Crystal; Symmetry; Case; Theory; Result
CsTl3Sn4TeS5; P21; -; r2SCAN+rVV10; mean atomic volume 30.8 Å3/atom
CdI2-type NiO2; -; -; r2SCAN+U+rVV10; "minimum eigenvalue of the hole effective-mass tensor 2.66 mₑ; effective hole mass mh* along the direction of largest mass 2.72 mₑ; magnitude of the exchange splitting of the valence band edge 0.00 eV; splitting between the top two valence bands at the VBM 0.75 eV"
CoAsS; Pmn21; (110) surface, no spin; DFT (r2SCAN); surface energy per unit area 0.94 J/m2
GeSi5; Pbam; -; DFT (r2SCAN); "crystallographic density Dx 2.79 g/cc; energy above the lowest-energy combination of other phases 38 meV/atom; crystal binding energy relative to isolated atoms 4.50 eV atom⁻¹"